Computed values

Q: What does PBEsol give for layered LiCoO2 (R-3m, No. 166)?
A: The computed minimum vertical band gap is 1.014 eV.

Task: estimate the PBE result for hcp Cd (ε_[0001] = -0.8%, uniaxial).
Answer: computed VBM–CBM gap 0.0 eV
When unstrained Cd (P63/mmc) is measured, the band gap is 0 eV (a metal, no gap).